Computed values

Compound	Symmetry	Method	Remark	Net moment [μB per atom]
Ga1 Se2	C2/m	r²SCAN+rVV10	-	0.00
As1 Be1 K1 O4	I-4	r2SCAN	-	0.00
lithium aluminum disulfide	I-42d	r2SCAN	-	0.00
Cu7 Fe1 O28 Sr16	P1	r²SCAN+U	the magnetic order is undecided	0.06
Bi3Al5O12	Ia-3d	PBE0	-	0.00
Nb2CH2	P-3m1	r2SCAN	-	0.00
Al9 Rh3 Tm2	Cmcm	r2SCAN	4f moments left out	0.00
Ag2 O6 Te1 Ti1	R3	HSE06	-	0.00
C16 Ta8 V1 Zr7	P-1	r2SCAN	-	0.00
Cl1 O2 Sb1 Zn1	P2_1/m	r²SCAN+rVV10	-	0.00
In32O47Se	C2	r²SCANh	-	0.00
Hg8 O16 Y1 Zn7	C2/m	r²SCANh	-	0.00
La3 Ru1	Pnma	r2SCAN	-	0.00
As4 Si3	P-43m	r²SCAN+rVV10	-	0.00
wurtzite-stannite Ag2HgGeS4	-	r2SCAN	-	0.00
Cs3AuPb4	Pmmn	r2SCAN	-	0.00
Bi2Se3	C2/m	r²SCAN+rVV10	-	0.00
chalcopyrite copper gallium disulfide	I-42d	HSE06+D3	-	0.00
O4 Si1 V2	C2/m	r²SCAN+U	-	0.00
In1 Ti3	P2_1/m	r2SCAN	-	0.00
double perovskite Sr2ZnUO6	-	r2SCAN	-	0.00
Cu3AsSe2S2	C2	r2SCAN	-	0.00
Ba3PdBi2	Pnma	r²SCAN+rVV10	-	0.00
Cd2 Hg1 Mg1 Se4	I-42m	r²SCAN+rVV10	-	0.00
Co1 Fe1 Ga2	P4/mmm	OFR2	-	0.06
Fe6 Mn1 Si1	Cmmm	r2SCAN	-	1.24
Mg15 P32 Sn16 Zn1	I-4	r²SCANh	-	0.00
La2 O5 Ra2	Cmce	HSE06	-	0.00
yttrium cyanamide	C2/m	r2SCAN	-	0.00
Cd12 S15 Te1 Zn4	R3m	r²SCANh	-	0.00
Sc3MgIn	Cmcm	r2SCAN	the magnetic order is undecided	0.16
Ba3Bi5	Cmcm	r²SCAN+rVV10	-	0.00